Calculated properties

tetragonal Ir8Pt(101) surface [No. 139], film 13.9 angstroms in thickness by DFT-r2SCAN -> surface energy 3.01 J/m^2
orthorhombic Al3PAs2(100) surface [No. 36], film 11.9 angstroms in thickness by HSE12 (remark: doubtful: it includes the strain energy of another functional's geometry) -> surface energy 0.79 J/m^2
hexagonal SrCuGe(11-20) surface [No. 194], film 6.2 angstroms in thickness by r2SCAN+SOC (remark: doubtful: it includes the strain energy of another functional's geometry) -> surface energy 1.00 J/m^2
Ta3TiC4 [R-3m], (11-20) surface, 7.8 Å film by r2SCAN+SOC (remark: doubtful: it includes the strain energy of another functional's geometry) -> surface energy 3.57 J/m^2
trigonal Pt2Ag(0001) surface [No. 164], film 14.0 angstroms in thickness by DFT-PBEsol -> surface energy 1.38 J/m^2
HgZnSSe [R3m], (11-20) surface, 8.1 Å film by PET-OMAD-S (machine-learned potential) -> surface energy 0.19 J/m^2
In4AlAs2Sb3 [Imm2], (100) surface, 4.4 Å film by DFT-PBEsol -> surface energy 0.43 J/m^2
hexagonal RuRh3(0001) surface [No. 194], film 6.5 angstroms in thickness by rev-vdW-DF2 (remark: doubtful: it includes the strain energy of another functional's geometry) -> surface energy 2.60 J/m^2